Compound  Symmetry  Functional  Result
rhombohedral lutetium niobium carbide LuNbC2  R-3m  r2SCAN  cell volume per atom 12.5 Å³ per atom
tetragonal NaAlH4 (sodium aluminium hydride)  I-4  r2SCAN  net magnetization 0.00 μB/atom